rhombohedral KNa2Au3P2 (No. 166) by SG4 → Voigt–Reuss–Hill shear modulus 15.14 GPa, Hill-averaged Young's modulus 39.85 GPa, C11 53.75 GPa, C12 26.30 GPa, C13 24.00 GPa, C33 70.04 GPa
trigonal Ga5Al3N7P (No. 156), Ge_{Ga} center (site 3 of 5), 1 out of 15 by DFT-PBEsol → theoretical energy gap between occupied and unoccupied states 0.000 eV
monoclinic TeAsI (No. 11), neutral V_{Te} center, 24-atom supercell, referenced to the pure elements by HSE06+D3(BJ) (remark: doubtful: it includes the strain energy of another functional's geometry) → formation enthalpy 1.57 eV
Mg4RhNi (P4/mmm) by DFT (LDA) → density of states N(E) averaged over approximately EF ± 0.4 eV 0.413 states/eV per atom
Ba2Pd6AlSb (R-3m), (11-20) surface, 6.8 Å film by DFT-r2SCAN (remark: doubtful: the cells may differ in a second way, such as a distortion that only some of them made, so their differences needn't come from the stated change) → work function φ 3.86 eV
monoclinic Y6IrRhO14 (No. 5) by SevenNet-l3i5 (machine-learned potential) → Voigt–Reuss–Hill shear modulus 56.04 GPa, Hill-averaged Young's modulus 148.1 GPa, max. Γ phonon freq. (computed cell) 641.1 cm^-1, energy of mixing ΔE_mix (reference states: Y3IrO7 and Y3RhO7, both in space group C2221) -9.398 meV/atom, Hill-averaged Poisson ratio 0.321, polycrystalline longitudinal elastic wave velocity vl 5.982 km/s
tetragonal BaMgAu2Zn (No. 119), (100) surface, 8.7 Å thin film by DFT (LDA) → theoretical band gap Eg 0.00 eV
tetragonal MgPt5Al2 (No. 139), (100) surface, 8.0 Å thin film by DFT-PBEsol → work function φ 4.70 eV